Simulation summary

SrSb2SnO6 (R3), at 4 GPa by Hartree-Fock -> calculated band gap 10.49 eV
MgSnTe2 (R-3m) by DFT-PBEsol -> compression modulus 48 GPa
tetragonal Ga$_{2}$PdRu (P4/mmm, tetragonal) by PET-MAD-S 1.6 (machine-learned potential) (remark: without LO-TO splitting) -> highest optical phonon frequency at Γ 242 1/cm
rhombohedral Ga$_{2}$InBAs$_{4}$ (R3m, rhombohedral), -2.4% biaxial strain in the (0001) plane by DFT-r2SCAN -> out-of-plane strain ε$_{⊥}$ for the (0001) orientation 1.065 %
cubic ZnPdZrMg (F-43m, cubic) by DFT-r2SCAN -> density of states within about 0.2 eV of the Fermi energy 0.474 states/eV per atom, mean Fermi speed 4.233 10⁵ m/s, polarization-averaged intraband plasma energy 3.743 eV, bulk resistivity × MFP, directional mean 17.25 10⁻¹⁶ Ω m²
TiCuGaAl (Pmmm), on the lattice of HfCuGaAl by DFT-PBEsol -> electrical resistivity at 300 K 16.4 μΩ·cm
tetragonal ScGeSb (P4/nmm, tetragonal) by DFT-HSE06 -> compression modulus 83 GPa
Y2Ag2Ga (Cmmm) by DFT (LDA) -> density of states within about 0.2 eV of the Fermi energy 0.746 states/eV per atom
Sn2SeS (C2/m) by DFT-r2SCAN -> V/N 25.9 Å³/atom
orthorhombic Sc$_{2}$Se$_{3}$ (Pnma, orthorhombic), +1.5% biaxial strain in the (001) plane by SevenNet-0 (machine-learned potential) -> softest optical mode frequency at q = 0 (negative if unstable) 37.01 1/cm
rhombohedral Mg$_{2}$GeZn$_{2}$O$_{5}$ (R3m, rhombohedral), on the lattice of Mg2CdZn2O5 by DFT-HSE06 -> calculated band gap 1.40 eV
trigonal ordered Cs$_{0.5}$Rb$_{0.5}$ZnSb (P-3m1, trigonal) by DFT-r2SCAN -> V/N 35.1 Å³/atom